Calculated properties

With SevenNet-0 (machine-learned potential), we obtain for tetragonal La$_{4}$O$_{3}$ [No. 139] ((001) biaxial strain, ε = -0.5%) an E$_{strained}$ − E$_{unstrained}$ of 0.550 meV atom⁻¹ and an average of the two in-plane principal stresses (tension taken as positive) of -0.903 GPa.
With LMBJ, we obtain for monoclinic SrTaH$_{7}$ [No. 11] (external pressure of 6 GPa) (remark: doubtful) an electron effective mass of 2.12 m₀.
With PET-OMat-S (machine-learned potential), we obtain for monoclinic ordered Ta$_{0.25}$Nb$_{0.75}$N [No. 12] a Voigt–Reuss–Hill shear modulus of 176.3 GPa, an aggregate Young's modulus Y (VRH) of 449.1 GPa, a maximum zone-centre phonon frequency ω$_{max}$ of the modelled cell of 643.1 cm^-1, a total-energy difference E − E(ordered Pmm2) of -0.889 meV atom⁻¹, a Poisson's ratio (Hill) of 0.274 and a longitudinal sound velocity v$_{l}$ (polycrystalline) of 7.584 km s⁻¹.
Calculations on γ-InSe ((10$\bar{1}$0) biaxial strain, ε = -2.4%) with evGW0@r²SCAN yield a calculated lowest direct bandgap of 1.361 eV. Measurements on unstrained InSe (rhombohedral, R3m) find a smallest direct gap of 1.35 eV.
With PET-OMat-S (machine-learned potential), we obtain for Na2CdSTe [P3m1] a volume per atom of 27.2 Å3/atom.
Calculations on orthorhombic Pb$_{2}$TiSnO$_{6}$ [No. 25] with r2SCAN meta-GGA yield a harmonic mean of the directional hole effective masses of 0.605 m₀.
With TM, we obtain for MnFe3Pb4 [R3] (remark: doubtful: it includes the strain energy of another functional's geometry) a heat of formation of 0.52 eV atom⁻¹.
With r2SCAN meta-GGA, we obtain for rhombohedral Pt$_{2}$PdNi$_{4}$ [No. 160] (magnetic ordering: ferromagnetic) a magnetic moment per atom of 0.58 μB/atom.